GGA-PBEsol gives MnVO4 (space group Cmmm) a formation energy of -2.04 eV/atom.
PBE+D3(BJ) gives Al3InGa2Se4S2 (space group Cm) a formation energy of -0.65 eV/atom.